First-principles data

Compound	Symmetry	Method	Modulus of rigidity (G) [GPa]	Modulus of elasticity [GPa]
CaMgSn$_{2}$O$_{6}$	R3, No. 146	r2SCAN meta-GGA	70	180
Ag$_{2}$NiMnO$_{4}$	P2/m, No. 10	r²SCAN+U	44	121
perovskite copper selenite	Pnma, No. 62	r²SCAN+U	40	99
ordered In$_{0.5}$Ga$_{0.5}$Se	P$\bar{6}$m2, No. 187	r²SCAN+rVV10	17	43
YCo$_{2}$B$_{2}$	I4/mmm, No. 139	DFT (PBEsol)	117	280
PbHfGeO$_{5}$	P$\bar{1}$, No. 2	r2SCAN meta-GGA	50	126
Ca$_{2}$AuBi	Fm$\bar{3}$m, No. 225	r²SCAN+rVV10	28	71
Hf4C3Br2	P-3m1	r2SCAN meta-GGA	35	88
Al$_{7}$B$_{18}$	R$\bar{3}$m, No. 166	r2SCAN meta-GGA	117	290
ZrRuRhAl	F$\bar{4}$3m, No. 216	r2SCAN meta-GGA	106	272
DyMg7	Cmcm	r2SCAN meta-GGA	20.9	53.6
CuCd$_{2}$InS$_{4}$	I$\bar{4}$, No. 82	r²SCAN+rVV10	21	56
InPb	P63/mmc	r2SCAN meta-GGA	6	16
Be2Ge5N8	P21/m	DFT (PBEsol)	106	260
Mg$_{2}$BeSiB$_{2}$C$_{2}$	P3m1, No. 156	r2SCAN meta-GGA	112	272
Al6WO12	R-3	r2SCAN meta-GGA	42	109
CaCr3O4	Pm-3n	r²SCAN+U	76	197
Ba$_{2}$PbTiO$_{6}$	Pmc2$_{1}$, No. 26	r2SCAN meta-GGA	62	157
Zn$_{3}$MoO$_{4}$	P4$_{2}$/mmc, No. 131	r²SCAN+U	39	106
HoCoSn	Pnma, No. 62	r2SCAN meta-GGA	51	127
Rb$_{3}$Au$_{3}$Zn$_{4}$	P$\bar{3}$m1, No. 164	DFT-LDA	12	32
NbVO$_{5}$	P4/nmm, No. 129	r2SCAN meta-GGA	52	127
CaMnB$_{4}$	Pbam, No. 55	r2SCAN meta-GGA	181	399
Mg$_{3}$VS$_{4}$	I4/mmm, No. 139	r²SCAN+rVV10	60	146